DFT results

When Pd4TlSb2As (Imm2) is calculated with r2SCAN, the EFG V<sub>zz</sub> (As) is -3.75 ×10²¹ V/m², the As-site field-gradient asymmetry parameter is 0.02, the absolute value of the nuclear quadrupole coupling constant of arsenic is 28.2 MHz and the max. NQR freq. (As) is 14.1 MHz.

When NbSe2IBr (P-1) is calculated with r²SCAN+rVV10, the electron mass 7° off the [110] direction is 0.67 m₀, the electron mass 5° off the [1−10] direction is 1.6 m₀ and the electron effective mass in a direction tilted 7 degrees from the perpendicular to the ab plane is 4.8 m₀.

When copper cobalt oxide (Cu<sub>2</sub>CoO<sub>3</sub>) (#59) is calculated with r2SCAN, the critical temperature for antiferromagnetic order is 179 K, the magnetic transition temperature (MFA) is 371 K, the Θ<sub>CW</sub> is -179 K, the magnon bandwidth is 347 meV and the maximum magnon propagation speed is 50 km/s.

We ran r2SCAN on CaMgAg<sub>4</sub> intermetallic (#191) and found that its Bader volume averaged over Ca sites is 14.9 Å³, its Bader volume averaged over Mg sites is 7.4 Å³ and its Bader volume averaged over Ag sites is 26.2 Å³.